Calculated properties

- La–Ce co-doped polar o-phase HfO2 (Pca2_1) with La on 6.25% and Ce on 3.12% of cation sites, compensated by vacancies on 1.56% of O sites, zero stress, single Hf29La2CeO63 SQS, single domain, axis 1 ∥ long axis, axis 3 ∥ P (fluorite reference): DFT-HSE06 (remark: not checked against measurements) elastic constant C11 329 GPa, elastic constant C22 381 GPa, elastic constant C33 384 GPa, elastic constant C23 128 GPa, elastic constant C13 99 GPa, elastic constant C12 127 GPa
- gaseous Al(vinyl)Cl2, name: dichloro(vinyl)aluminium: ωB97M-V//ωB97X-D3(BJ) C 2p share of the orbital emptied by vertical ionization 93 %, root-mean-square radius of the orbital emptied by vertical ionization 1.4 Å
- gaseous CHCl3: PBE0-D3(BJ) C-H distance (centre to ligand) 1.084 Å, C-Cl distance (centre to ligand) 1.759 Å, intrinsic atomic orbital charge on the central C -0.15 e, Bader charge on the central C 0.40 e
- low-density non-crystalline InGaZnO4 (mass density 5.24 g/cm³), Zn atom (bonded to 5 O; 3.65 Å from the defect) at an O vacancy (charge 0; the missing O was bonded to 2 Ga and 2 Zn; nearest metals Ga at 1.5 Å, Ga at 1.6 Å, Zn at 2.5 Å, Zn at 3.3 Å and Zn at 3.6 Å): HSE06 on r2SCAN geometries (remark: such values missed their lab check; a learned potential made the glass) quadrupole coupling C_Q of ⁶⁷Zn 8.5 MHz
- HfCp2Me2 adsorbed on bare monoclinic WO3(001), non-dissociative adsorption, θ = 0.92 nm⁻²: r2SCAN+rVV10 (remark: at best metastable, as a reacted form is lower in r2SCAN+rVV10) shortest bond from adsorbate C to surface W 2.74 Å, largest change in Hf-C bond length on adsorption 0.052 Å, largest change in C-H bond length on adsorption -0.011 Å
- unsupported 8-cation-layer (001) slab cleaved from ferroelectric o-HfO2 (Pca21), c-axis polarization, per 26 Å² cell: 1 extra F⁻ on the positive side, 1 F in place of O on the negative side: r2SCAN+rVV10 (remark: not checked against measurements; rough, as the bare film leaves this phase) energy change from the bare film (per pair of charges put on the faces, taking up HF and giving off H2O, negative if favorable) -1.533 eV
- clean copper (111) surface, reaction CF3COOH → O2CCF3* + H*, cell footprint 0.88 nm²: r2SCAN+rVV10 O-H distance at the transition state (a bond that the reaction breaks) 1.45 Å, lower bound on the transition state's imaginary frequency 1057 cm-1, zero-point correction to the transition-state energy (relative to the separated reactants) -0.22 eV
- O-vacancy defect near the interface of an amorphous Al2O3 film on amorphous SiO2, distance to interface 2 = 4.5 Å, in a-SiO2, Si coordination number 2: TASK (remark: one site in one model; a metastable level in HSE06; the same calculation in HSE06 missed its lab check) transition level above valence band of amorphous Al2O3 (+1/0) 2.50 eV
- cubic In4AsP3 (space group P-43m, cubic), interstitial chlorine, atomically ordered alloy: r2SCAN+rVV10 distance from the Cl atom to its nearest neighbour, P (charge +1) 2.14 Å, distance from the Cl atom to its nearest neighbour, In (charge -1) 2.60 Å
- Pca2₁ ZrO2 with 12.5% Al on cation sites and 6.25% F on anion sites, fully relaxed Zr28Al4O60F4 supercell, one special quasi-random structure: r2SCAN+rVV10 (remark: not checked against measurements; the polar phase is strongly distorted; a more distorted form of the stress-free polar phase is lower) lattice constant a 5.317 Å, lattice constant b 5.006 Å, lattice constant c 5.072 Å
- gas-phase reaction Al(CH3CH(CH2)CH3)2(Me-amd) → Al(CH3CH(CH2)CH2)(Me-amd) + CH3CH(CH3)CH3, Me-amd: N,N'-dimethylacetamidinate: PBE0-D3(BJ) magnitude of the transition state's imaginary frequency 1318 cm-1, C-H distance in the transition state (breaking bond) 1.584 Å, Al-C distance in the transition state (breaking bond) 2.242 Å, C-H distance in the transition state (forming bond) 1.364 Å
- PtAl2 (space group Fm-3m), interstitial H, most stable site, H next to 1 Pt: DFT-r2SCAN vibrational energy ħω of H in the fixed host (lowest of three modes) 43 meV, vibrational energy ħω of H in the fixed host (middle of three modes) 43 meV, vibrational energy ħω of H in the fixed host (highest of three modes) 231 meV
- Ruddlesden-Popper phase Sr3Zr2O7, (001) film at +2% biaxial strain, space group Cmc21, the ideal Ruddlesden-Popper cell's axes a ≤ b, single domain at 0 K and fixed strain: DFT-PBEsol (remark: not checked against measurements; the cell is polar, so this may be a frozen ferroelectric's response) permittivity between fields of ±1 MV/cm (normal to the film) 17.9, polarization induced by 1 MV/cm (normal to the film) 1.50 μC/cm², energy density stored at 1 MV/cm (normal to the film) 0.75 J/cm³
- Ge–O bond cleavage in Ge(OGeH3)(OH)2-OGeH3 (a cluster model of GeO2) by H2O2 in aqueous solution with the reagent's O–O bond left intact, explicit solvation by 3 further H2O, 1 mol dm⁻³ etchant, by an associative mechanism: LC-ωPBE-D3(BJ)/SMD//B3LYP-D4 (remark: this method missed its lab check) Gibbs energy of the reactant complex relative to the separated reactants (25 °C) 17.7 kJ/mol, Gibbs energy of the first transition state relative to the separated reactants (Ge-O forms and 3 H transfers, 25 °C) 78.9 kJ/mol, Gibbs energy of the first intermediate relative to the separated reactants (adduct, 25 °C) 45.1 kJ/mol, Gibbs energy of the second intermediate relative to the separated reactants (adduct, 25 °C) 44.0 kJ/mol, Gibbs energy of the second transition state relative to the separated reactants (Ge-O breaks, 25 °C) 55.0 kJ/mol, Gibbs energy of the product complex relative to the separated reactants (25 °C) 46.7 kJ/mol
- orthorhombic SrPdIn4 (space group Cmcm, orthorhombic), r2SCAN-relaxed structure, a < c < b: DFT-r2SCAN ballistic conductance per area (across the (111) plane) 0.489 ×10¹⁵ S/m²
- TiN(111) fully covered by NH groups sitting where the next N atoms would be, bis(ethylcyclopentadienyl)ruthenium adsorbed, cell footprint 0.93 nm²: transition-state theory on optB88-vdW//r2SCAN+rVV10 (remark: not checked against measurements) Arrhenius activation energy of molecular desorption (250 °C) 1.09 eV, log10 of the rate constant of molecular desorption in s⁻¹ (150 °C) 4.5, log10 of the rate constant of molecular desorption in s⁻¹ (250 °C) 7.0, log10 of the rate constant of molecular desorption in s⁻¹ (350 °C) 8.7, log10 of the rate constant of molecular desorption in s⁻¹ (450 °C) 9.9
- tetragonal (P42/nmc) ZrO2 with N on 6.25% of the anion sites and compensating vacancies on 3.12% of the O sites, stress-free, Zr32O58N4 cell: r2SCAN+rVV10 (remark: not checked against measurements) mean optical permittivity 5.33
- oxygen-doped wurtzite Al0.75Sc0.25N (6.25% of the anion sites) with 2.08% compensating cation vacancies, (0001) film, biaxial strain ε = +2%, one Al35Sc12N45O3 quasirandom cell, no domain walls: DFT-r2SCAN (remark: not checked against measurements) elastic constant C11 294 GPa, elastic constant C12 123 GPa, elastic constant C13 114 GPa, elastic constant C33 206 GPa, elastic constant C44 112 GPa
- amorphous Ga-Zn oxide (Ga:Zn = 1:1), Ga atom (bonded to 4 O; 3.36 Å from the defect) at interstitial H (charge -1; as H on metal; nearest metals Ga at 1.6 Å, Ga at 2.2 Å, Ga at 3.0 Å, Zn at 3.1 Å and Zn at 3.3 Å): DFT-r2SCAN (remark: not checked against measurements; a learned potential made the glass; usually not the lowest form at this charge; without the cell's charged background, about 0.2 eV higher per unit of positive charge; with the core hole its sign may differ) initial-state Ga 1s binding-energy shift (relative to its element's mean in the defect-free film) 0.05 eV, initial-state Ga 1s binding-energy shift (relative to the same atom without the defect) -0.05 eV
- wurtzite AlN with Sc on 41.7% of the cation sites, (0001) film at 0% biaxial strain, one quasi-random Al28Sc20N48 cell, uniform polarization reversal through the layered hexagonal structure: HSE06 on r2SCAN+rVV10 geometries (remark: not checked against measurements) switching barrier 169.2 meV per formula unit
- tetragonal NbAs (space group I41md, tetragonal), freestanding 2.36 nm (001) film, asymmetric slab of 16 atomic layers, Nb-terminated top surface: RPBE on rescaled r2SCAN geometries (remark: not checked against measurements) excess energy over the bulk crystal (0 K) 0.163 eV/atom, excess energy per nominal surface area (0 K) 1.71 J/m²
- YNiIn2 (space group Cmcm), r2SCAN structure, axes a < c < b: LAK mean Fermi velocity 5.63 ×10⁵ m/s
- TaCl3⁺ formation from gaseous TaOCl3⁺ by neutral loss of O: ωB97M-V//ωB97X-D3(BJ) (remark: not checked against measurements) dissociation energy at 0 K 4.24 eV
- regular Si-O bond near the interface of SiO2 on the polar faces of 4H-SiC, 0.1 Å into the amorphous SiO2 from interface 1, the Si face, (0001), of 4H-SiC against SiO2, total charge 0, reaction: Si-O + H2 → Si-H + H-O: DFT-r2SCAN (remark: one path at one site in one model; the reactants have a lower arrangement; only H's modes are counted; not checked against measurements) zero-point correction to the forward barrier (with hydrogen) -0.045 eV, zero-point correction to the forward barrier (with deuterium) -0.032 eV, zero-point correction to the reverse barrier (with hydrogen) -0.136 eV, zero-point correction to the reverse barrier (with deuterium) -0.096 eV, zero-point correction to the reaction energy (with hydrogen) 0.090 eV, zero-point correction to the reaction energy (with deuterium) 0.064 eV